Simulation summary

r²SCAN gives an Al<sub>2</sub>SbAs(1 0 2) slab in I-42d (remark: on (102), next to Al and Sb) a dissociative adsorption barrier of gas-phase H<sub>2</sub> (r2SCAN) of 0.717 eV, an adsorption energy ΔE<sub>ads</sub> of H<sub>2</sub> dissociated into neighboring fragments, calculated with r2SCAN of 0.05 eV and a r2SCAN TS energy for H<sub>2</sub> dissociation relative to the gas-phase molecule and clean surface of 0.72 eV.